crystal & symmetry & case & functional & result \\
\hline
ZrY$_{14}$La & P4/mmm & Zr$_{\mathrm{i}}$ (q = 0), 32-atom host supercell & HISS & density of states within about 0.4 eV of the Fermi energy 1.177 states/eV per atom \\
GaV$_4$Ge & P4/mmm & - & DFT (r2SCAN) & lattice parameter along the a axis 3.153 Å; unit-cell edge length c 8.196 Å; mass per unit volume 7.054 g/cm3; ⟨d$_{NN}$⟩ 2.582 Å; minimum interatomic distance 2.548 Å \\
InGaAlSb3 & Amm2 & (010) surface, 8.7 Å film & DFT (PBEsol) & ⟨d$_{NN}$⟩ 2.797 Å; vertical distance between the film's topmost and bottommost nuclei 6.526 Å; minimum interatomic distance 2.704 Å \\
BiNa$_2$Rb & Pmmn & - & hybrid DFT (HSE06) & calculated smallest valence-to-conduction band gap at the same k-point 0.248 eV \\